DFT results

Task: estimate the DFT-PBEsol result for a substitutional Al impurity at the Si site (site 1 of 3) in NbTi5Si6 [Immm] (1 in 12).
Answer: energy of substitution 0.31 eV

Task: estimate the r2SCAN+SOC result for MgY4Te5 (100) [I4/m] (9.6 Å film).
Answer: electron work function 3.06 eV

Q: What does DFT-PBEsol give for the (100) surface of CuNb2O6 [P-1] (14.6 Å film) (remark: not the ground state)?
A: The total magnetic moment per atom is 0.11 Bohr magnetons per atom.

Q: What does B3LYP give for a substitutional Ca impurity at the Mg site in MgMoF5 [C2/c] (1 in 4) (remark: not the ground state)?
A: The theoretical maximum gap around the Fermi energy is 3.405 eV, the theoretical HOMO-LUMO energy gap ΔEHL is 3.405 eV, the net spin magnetic moment per cell is 12 Bohr magnetons and the maximum spin magnetic moment on a single atom is 1.972 Bohr magnetons.

Task: estimate the r2SCAN+D4 result for La8P4Se2S [C2/m].
Answer: electronic DOS in a window of about ±0.4 eV centered on the Fermi energy 0.547 states/eV per atom and ΔE_mix vs. C2/m La8P4S3 and C2/m La8P4Se3 6.535 meV/atom

Task: estimate the HSE03+SOC result for Cs2PbZn2S4 (010) [C2/m] (8.1 Å film).
Answer: theoretical energy band gap 2.32 eV

Q: What does DFT-r2SCAN give for the (001) surface of V3Ru [Cmcm] (10.4 Å film)?
A: The E_surf is 3.07 J/m².

Q: What does r2SCAN+SOC give for a neutral vacancy on the C sublattice (next to 6 Zr) in Hf3Zr3C2N4 [P3m1] (36-atom cell, from the pure elements) (remark: doubtful: it includes the strain energy of another functional's geometry)?
A: The E_f is 1.96 eV.

Task: estimate the DFT-PBEsol result for Pb3Sn2Se2Te3 (11-20) [R3m] (6.6 Å film).
Answer: ionization energy 4.47 eV

Q: What does DFT (LDA) give for SrMg2As2 (10-11) [P-3m1] (16.9 Å film) (remark: doubtful: it includes the strain energy of another functional's geometry)?
A: The E_surf is 0.61 J/m².

Q: What does DFT-r2SCAN give for a film, in (100) orientation, of PdAu4Ag3 (about 10 Å thick ({110} on the underlying tetragonal axes), with Cd for the outermost Ag) (remark: doubtful)?
A: The electronic DOS in a window of about ±0.2 eV centered on the Fermi energy is 0.277 states/eV per atom.

Q: What does PET-OMAD-S (machine-learned potential) give for Ag9Ga2Sn16 [I4mm] (middle pair) (remark: doubtful: it relaxed to a cell whose proportions differ from the given one's by over 8%)?
A: The pair interaction energy (negative = attractive) is -0.037 eV.

Task: estimate the DFT-HSE06 result for the (11-20) surface of NaLiBe2As2 [P-3m1] (9.5 Å film).
Answer: theoretical energy band gap 1.85 eV

Q: What does DFT-r2SCAN give for a neutral Pt-on-Zn antisite (site 2 of 3) in La2Pt3Zn4In [P-4m2] (30-atom cell, from the pure elements)?
A: The E_f is -0.14 eV.

Q: What does DFT-PBEsol give for Pb4Ge2TeSe5 [C2/m]?
A: The volume per atom is 26.7 A^3/atom.

Task: estimate the DFT-HSE06 result for a substitutional vanadium impurity at the Nb site (site 2 of 4) in Nb4MoCN4 [P3m1] (1 in 16).
Answer: electronic DOS in a window of about ±0.4 eV centered on the Fermi energy 0.109 states/eV per atom

Q: What does DFT-PBEsol give for RhTeS2 (11-20) [R-3m] (3.5 Å film)?
A: The electron work function is 5.07 eV.

Q: What does DFT-r2SCAN give for a substitutional Nb impurity at the Ru site in C54 RuAl2 (1 in 8)?
A: The net spin magnetic moment per cell is 2.926 Bohr magnetons and the maximum spin magnetic moment on a single atom is 1.036 Bohr magnetons.

Q: What does AM05 give for a substitutional Sb impurity at the Si site in Heusler MnCo2Si (1 in 8) (remark: doubtful: it includes the strain energy of another functional's geometry)?
A: The energy of substitution is 2.03 eV.

Q: What does DFT-r2SCAN give for TiVO3 [P1] (remark: not the ground state)?
A: The electronic DOS in a window of about ±0.4 eV centered on the Fermi energy is 0.334 states/eV per atom, the near-EF spin polarization is -4.71 % and the maximum spin magnetic moment on a single atom is 1.877 Bohr magnetons.

Q: What does PBEsol+SOC give for a substitutional Fe impurity at the Ti site in tetragonal Zn2TiO4 (1 in 4)?
A: The net spin magnetic moment per cell is 2 Bohr magnetons, the maximum spin magnetic moment on a single atom is 1.733 Bohr magnetons and the maximum absolute site-resolved orbital moment m_orb is 0.139 Bohr magnetons.

Q: What does DFT-r2SCAN give for a substitutional Fe impurity at the Cu site in PdCu2In [P4/mmm] (1 in 16)?
A: The electronic DOS in a window of about ±0.4 eV centered on the Fermi energy is 0.367 states/eV per atom, the near-EF spin polarization is -5.44 %, the net spin magnetic moment per cell is 2.645 Bohr magnetons and the maximum spin magnetic moment on a single atom is 3.002 Bohr magnetons.

Task: estimate the DFT-PBEsol result for SrMgO2 [P3_121].
Answer: static dielectric constant κ 12.8

Q: What does r2SCAN+SOC give for TaRh4Al5 (110) [P4/mmm] (8.3 Å film)?
A: The electronic DOS in a window of about ±0.2 eV centered on the Fermi energy is 0.461 states/eV per atom.

Task: estimate the DFT-HSE06 result for FeCo7 (11-20) [P-6m2] (4.9 Å film).
Answer: total magnetic moment per atom 2.13 Bohr magnetons per atom

Q: What does DFT-r2SCAN give for a substitutional Cd impurity at the In site (14-fold site) in SrSc2In3 [P4/mmm] (1 in 12)?
A: The electronic DOS in a window of about ±0.4 eV centered on the Fermi energy is 0.638 states/eV per atom.

Q: What does DFT-HSE06 give for a substitutional Sn impurity at the Ge site in BaMgAgGe2 [I-4m2] (1 in 10)?
A: The electronic DOS in a window of about ±0.4 eV centered on the Fermi energy is 0.242 states/eV per atom.

Task: estimate the HSE12 result for CoAsO4 (110) [Imma] (6.0 Å film).
Answer: electron affinity χ 4.01 eV

Q: What does DFT-HSE06 give for Ba2Zn6Sn3 [P31m]?
A: The electronic DOS in a window of about ±0.4 eV centered on the Fermi energy is 0.219 states/eV per atom.

Task: estimate the DFT-PBEsol result for Mg2AgAlS4 (100) [I-42m] (14.2 Å film).
Answer: theoretical lowest direct bandgap 1.699 eV

Task: estimate the DFT-r2SCAN result for a neutral vacancy on the Rb sublattice in Rb2OsF2Cl4 [C2/m] (36-atom cell, from the pure elements).
Answer: E_f 4.10 eV

Q: What does DFT-r2SCAN give for a neutral vacancy on the Sr sublattice in BaSrCoWO6 [F-43m] (40-atom cell) (remark: not the ground state)?
A: The net spin magnetic moment per cell is 14 Bohr magnetons and the maximum spin magnetic moment on a single atom is 2.900 Bohr magnetons.